DFT results

r2SCAN+rVV10 predicts that the Pt(111)/w-Al₀.₆₇Sc₀.₃₃N(0001)/Pt(111) capacitor in short circuit (8 cation planes thick, ordered alloy with zigzag chains of the rarer cation, fcc Pt strained to fit the film, abrupt single-domain model, with Ga in place of all the outermost cations at its top interface, polarized away from the top interface, at the interface that the polarization points toward) (remark: not checked against measurements) has an areal density of contacts from the film's Al to the electrode's Pt of 7.2 per nm², a shortest length of contacts from the film's Al to the electrode's Pt of 2.52 Å, a mean length of contacts from the film's Al to the electrode's Pt of 2.53 Å, an areal density of contacts from the film's Sc to the electrode's Pt of 14.5 per nm², a shortest length of contacts from the film's Sc to the electrode's Pt of 2.71 Å and a mean length of contacts from the film's Sc to the electrode's Pt of 3.12 Å.